{"compound": "gaseous AlH2(OH)⁺", "system": "doublet, cation of: dihydrido(hydroxo)aluminium", "method": "ωB97X-D3(BJ)", "length of the shortest bond between central Al and ligand H [Å]": 1.550, "longest Al–H distance from the central atom to a ligand [Å]": 2.059, "r(Al-O) [Å]": 1.604, "H-Al-H bond angle [°]": 98, "min ∠H-Al-O [°]": 98, "maximum H–Al–O valence angle [°]": 163}